Simulation summary

the reaction Ru(dmbd)(CO)3(g) + 3 O2(g) → Ru(s) + 9 CO(g) + 5 H2(g), dmbd: 2,3-dimethylbutadiene by CCSD(T) with measured sublimation enthalpies → reaction enthalpy at 298 K -5.75 eV
SiO2(101) surface in the α-cristobalite phase with a silanol number of 4.9 OH/nm² (single silanols), etch step (*O)3SiH + HF(g) + H2O(g) → (*O)3SiF + H2(g) + H2O(g) (HF replacing H, with H2O as the proton's relay), A_cell = 1.63 nm² by r2SCAN+rVV10 → slab HOMO energy vs. vacuum after reaction, with any gas-phase product removed -8.21 eV, E_LUMO − E_vac of the slab (after the step, any gaseous product desorbed) -1.53 eV, dipole moment change Δμz per cell (z pointing out of the surface, after minus before the step, any volatile product removed) -0.12 e Å
clean Cu(111), HfCl4 adsorbed on a full inhibitor layer of pivalic acid (bound by tBuCOOH → C5H9O2* + ½ H2; 3.4 per nm²), in-plane cell area 1.48 nm² by rev-vdW-DF2//r2SCAN+rVV10 (remark: not checked against measurements) → non-dissociative adsorption energy (negative if bound) -0.30 eV
gaseous SiCpCl3⁺, doublet, cation of: trichloro(cyclopentadienyl)silane by ωB97X-D3(BJ) → net Hirshfeld charge on the Si atom 0.38 e, Hirshfeld (stockholder) charge of coordinated cyclopentadienyl 0.72 e, q_Hirshfeld per Cl atom -0.03 e, Hirshfeld spin on Si 0.01, cyclopentadienyl ligand spin population from Hirshfeld analysis 0.97, Hirshfeld atomic spin population of each Cl 0.00
initially bare Si0.5Ge0.5(100), with buckled dimers (p(2×2)), after adsorbing 6.5 Br per nm², removal of one surface atom as GeBr4(g), 1.23 nm² slab cell by r2SCAN+rVV10 (remark: not checked against measurements; an upper bound; one random arrangement of the alloy) → removal energy at the easiest site found, with any ligands taken from the surface 6.90 eV
Ir(acac)(CO)2 adsorbed on Ir(111) precovered with 5.0 O per nm², 1.61 nm² cell, acac: acetylacetonate by rev-vdW-DF2 → nearest-neighbor distance from adsorbate Ir to surface Ir 2.58 Å, shortest C-Ir distance (adsorbate C, surface Ir) 1.97 Å, largest C-C bond length inside the adsorbate 1.50 Å, d_Ir–O of the adsorbed species 2.03 Å, largest C-O bond length inside the adsorbate 1.30 Å, largest Ir-C bond length inside the adsorbate 2.06 Å
SiO2 on the (0001) and (000-1) surfaces of 4H-SiC, added N atom (bonded to 3 Si at 1.71 to 1.76 Å; 4.1 Å into the 4H-SiC from the interface at the Si face (0001) of 4H-SiC) at a C vacancy with 3 N in place of 3 Si beside it (charge -3; 3.8 Å into the 4H-SiC from the interface at the Si face (0001) of 4H-SiC) in a stack by r2SCAN ΔSCF on HSE06 geometries (remark: atoms' shifts narrowly missed their lab check; one small model of the interface; includes a wider rearrangement of the stack; atoms move off their sites) → EB(N 1s) relative to E_VBM(4H-SiC), calibrated to one measured peak 394.87 eV
gas-phase reaction GeMe(NMe2)3 → GeMe(NMe2)2 + NMe2 by a collision-limit estimate on ωB97M(2)//PBE0-D3(BJ) (remark: not checked against measurements) → upper bound on log10(k∞/s⁻¹) at 200 °C -14.6, upper bound on log10(k∞/s⁻¹) at 300 °C -8.4, upper bound on log10(k∞/s⁻¹) at 400 °C -4.1
reduced-density amorphous InGaZnO4 (ρ = 5.53 g cm⁻³), Zn atom (bonded to 4 O; 3.97 Å from the defect) at an O vacancy holding one H (charge +1; as H on metal; the missing O was bonded to 1 In and 2 Zn; nearest metals Zn at 1.5 Å, Zn at 1.6 Å, In at 2.5 Å, Ga at 2.9 Å and Zn at 3.4 Å) by HSE06 on r2SCAN geometries (remark: such values missed their lab check; a learned potential made the glass) → nuclear quadrupole coupling constant C_Q of ⁶⁷Zn 19.9 MHz
a-Al2O3 (7.2 OH/nm²), Cl atom (no bond to the surface; accepting 3 H bonds from O) of reacted SiMeCl3 (split into CH3Cl2Si (on O) and Cl (with no bond to the surface)), 0.90 nm⁻² coverage by HSE06 ΔSCF on r2SCAN+rVV10 geometries (remark: not checked against measurements; one small patch, and a learned potential made the glass; the surface is metastable, as it has a lower form; other products may be lower) → core-level Cl 2p3/2 binding-energy shift (relative to Cl bonded to Si in gaseous SiMeCl3) -3.23 eV
polar orthorhombic (Pca21) HfO2 with Sr on 3.12% of the cation sites and compensating vacancies on 1.56% of the O sites, Hf31SrO63 SQS (one configuration), (001) film strained biaxially by -2%, collective polarization reversal, o-t-o path by r2SCAN+rVV10 (remark: the tetragonal structure is distorted) → mean anion travel with respect to the cation sublattice 0.559 Å, effective charge of an anion over its travel -2.02 e
single O2 molecule in an interstitial position in amorphous 1:1 In-Ga oxide, void-adjacent site where it sits as triplet O2 in charge state 0, neither O bonded to a metal by HISS (remark: a learned potential made the glass; not checked against measurements, and a related check on crystals missed; one site in one model) → transition level (0/-2) below Ec 1.27 eV, acceptor level (0/-1) below Ec 1.08 eV, double acceptor level (-1/-2) below Ec 1.45 eV
the gas-phase dissociative electron attachment e⁻ + ICN → CN + I⁻, parent molecule: cyanogen iodide by PBE0-D3(BJ)//ωB97X-D3(BJ) (remark: not checked against measurements) → Eth (thermochemical, 0 K) 0.52 eV
O vacancy near the interface of Hf0.5Zr0.5O2 on SiO2 on Si(001), 4.6 Å into the amorphous Hf0.5Zr0.5O2 from interface 2, the first interface of SiO2 with Hf0.5Zr0.5O2, total charge +1, reaction: H in the O vacancy → the vacancy + H on a nearby anion by r2SCAN + harmonic transition-state theory (remark: one path at one site in one model; an end point may not be fully relaxed; the reactants have a lower arrangement; only H's modes are counted; no tunnelling; not checked against measurements) → KIE (kH/kD) of the forward reaction at 125 °C 1.7, KIE (kH/kD) of the forward reaction at 400 °C 1.5
Cu2/W(110), minimum-energy configuration found, non-reacted with the surface by RPBE (remark: the same calculation in r2SCAN+rVV10 missed its lab check) → energy released per atom when isolated adatoms aggregate into the cluster (positive if exothermic) 0.07 eV, adatom detachment energy (one atom, final state an isolated adatom) 0.13 eV, formation energy per atom relative to the bulk metal -0.10 eV, mean adsorption energy per atom relative to free atoms (positive = exothermic) 3.14 eV
bulk HfF4 (C2/c), etch reaction HfF4(s) + THF(g) → HfF4(THF)(g) by HSE06-D3(BJ)//r2SCAN+rVV10 (remark: only r2SCAN+rVV10 has a lab check's verdict) → net reaction energy per atom removed 1.41 eV
reaction Mo(PhMe)2(g) + 22 (CH3)2NNH2(g) → Mo(s) + 22 HN(CH3)2(g) + 14 HCN(g) + 8 NH3(g) by RPBE//rev-vdW-DF2 (remark: this method missed its lab check, putting depositions too far uphill) → reaction energy from total electronic energies -10.25 eV, thermodynamic driving force as ΔG of reaction at 200 °C, each gas at 1 bar -28.81 eV, thermodynamic driving force as ΔG of reaction at 300 °C, each gas at 1 bar -32.34 eV, thermodynamic driving force as ΔG of reaction at 400 °C, each gas at 1 bar -35.86 eV
the gas-phase dissociative ionization e⁻ + Hf(NCO)4 → Hf(NCO)3⁺ + NCO + 2 e⁻ by r2SCAN-D4//ωB97X-D3(BJ) (remark: not checked against measurements) → Eth (thermochemical, 0 K) 12.63 eV
CH2CHCCH* → CHCHCCH* + H* on Rh(211) by harmonic transition-state theory on rev-vdW-DF2 (remark: this method missed its lab check on barriers) → log10 of the forward rate constant in s⁻¹ at 200 °C 8.4, log10 of the forward rate constant in s⁻¹ at 300 °C 9.3, log10 of the forward rate constant in s⁻¹ at 400 °C 9.9, base-10 logarithm of the per-site reverse rate constant in s⁻¹ at 300 °C and unit coverages 7.5, log₁₀ of the surface reaction probability per collision from the gas phase at 300 °C 0.0
diamond cubic Si (Fd-3m), Al on Si's site next to N on Si's site, charge -1, spin 1/2, about Cs symmetry, nucleus: Al with 1 N at 1.95 Å and 3 Si at 2.45 to 2.50 Å, part of the defect, 3.67 Å from the atom with the most spin by HSE06 → quadrupole coupling constant CQ(²⁷Al) -3.07 MHz, EFG asymmetry (Vxx − Vyy)/Vzz 0.23, net spin within the atom's Voronoi cell 0.011 electrons, l = 0 projected spin population in the atom's PAW sphere -0.001 electrons, atomic d spin population ρd (PAW sphere) 0.001 electrons
c-In2O3, migration of the Ar interstitial, path: the lowest for long-range travel, charge 0 by r2SCAN (remark: not checked against measurements) → lowest principal value of the elastic dipole difference, saddle point minus orientation-averaged ground state (positive = expansive) -9.8 eV, middle eigenvalue of ΔP = P_saddle − ⟨P_ground state⟩, with ⟨ ⟩ the average over orientations (positive for lattice expansion) 5.6 eV, maximum eigenvalue of the elastic dipole difference P_saddle − ⟨Pgs⟩, with ⟨ ⟩ the average over orientations (positive = expansive) 8.2 eV
isolated slab with 7 metal-atom layers built from bulk non-polar Pbcn Hf0.5Zr0.5O2 in the (101) orientation, hkl relative to a 4.9 Å × 5.7 Å × 5.2 Å cell, alternating Hf and Zr cation planes, unpassivated by r2SCAN+rVV10 (remark: this method missed its lab check) → relative change in interlayer spacing from the bulk value for cation layers 1 and 2 (layer 1 at the surface, mean of the two faces) -30.7 %, relative change in interlayer spacing from the bulk value for cation layers 2 and 3 (layer 1 at the surface, mean of the two faces) 14.9 %, relative change in interlayer spacing from the bulk value for cation layers 3 and 4 (layer 1 at the surface, mean of the two faces) -3.0 %
Y–Ga co-doped polar o-phase ZrO2 (Pca2_1) with Y on 3.12% and Ga on 3.12% of cation sites, compensated by vacancies on 1.56% of O sites, cell and ions relaxed to zero stress, single Zr30YGaO63 SQS cell, single-domain state, 1 along the long axis, 3 along P measured from the fluorite phase by r2SCAN+rVV10 (remark: not checked against measurements) → elastic stiffness coefficient c11 (Voigt notation) 342 GPa, elastic stiffness coefficient c22 (Voigt notation) 385 GPa, elastic stiffness coefficient c33 (Voigt notation) 381 GPa, elastic stiffness coefficient c23 (Voigt notation) 130 GPa, elastic stiffness coefficient c13 (Voigt notation) 108 GPa, elastic stiffness coefficient c12 (Voigt notation) 144 GPa
cubic Li-Mg-In compound Li2MgIn (Fm-3m, #225), r²SCAN geometry by HSE06 → Fermi velocity averaged over the Fermi surface 11.5 ×10⁵ m/s